| Compound | Space group | Case | Theory | Remark | Result |
|---|---|---|---|---|---|
| SnGe2SeTe2 | P-3m1 | - | DFT-LDA | - | density of states N(E) averaged over approximately EF ± 0.2 eV 0.033 states/eV per atom |
| Mn2ZnCoGe2 | P-6m2 | - | DFT (PBEsol) | - | density of states N(E) averaged over approximately EF ± 0.2 eV 0.576 states/eV per atom; spin polarization near the Fermi level 0.66 %; largest atomic spin magnetic moment 2.538 μ_B |
| SnAgAu2 | P-6m2 | ε_biax = +1.6% in the (0001) plane, all other strains zero | r2SCAN+rVV10 | - | density of states N(E) averaged over approximately EF ± 0.2 eV 0.510 states/eV per atom; average band velocity magnitude at EF 7.581 10⁵ m/s |
| CdPbSSe | R3m | -2% axial strain in the [0001] direction | MACE-MPA-0 (machine-learned potential) | - | total energy per atom referenced to zero strain 1.614 meV/atom; uniaxial stress (+ tensile, − compressive) -1.015 GPa |
| ScYSi2O7 | C2 | - | hybrid DFT (HSE06) | - | calculated bandgap 6.61 eV |
| PbBaF4 | P4/nmm | - | DFT-LDA | doubtful | mh* (harmonic average over directions) 4.200 m_e |
| CuCNO | R3m | - | DFT (PBEsol) | - | mean atomic volume 11.9 Å³/atom |
| zinc germanium nitride | P3m1 | lattice parameters set to ZnSiN2 values | DFT (PBEsol) | - | Voigt–Reuss–Hill shear modulus 82.09 GPa; VRH-averaged elastic modulus E 221.7 GPa; C11 361.4 GPa; C12 193.7 GPa; C13 160.2 GPa; C33 477.1 GPa |